{"formula": "Ni2SeTe", "sg": "R3m", "case": "sheet, 1 layer", "xc": "MACE-MPA-0 (machine-learned potential)", "remark": "doubtful: it includes the strain energy of another functional's geometry", "formation energy [eV/atom]": -0.21}
{"formula": "ordered BaGe0.5Si0.5", "sg": "Amm2", "xc": "WC", "remark": "doubtful: it includes the strain energy of another functional's geometry", "formation energy [eV/atom]": -0.57}
{"formula": "Zn2SiGeN4", "sg": "Pc", "xc": "PBEsol", "remark": "doubtful: it includes the strain energy of another functional's geometry", "formation energy [eV/atom]": -0.62}
{"formula": "Al2In3P3Sb2", "sg": "Cm", "xc": "PET-MAD-S 1.6 (machine-learned potential)", "formation energy [eV/atom]": -0.35}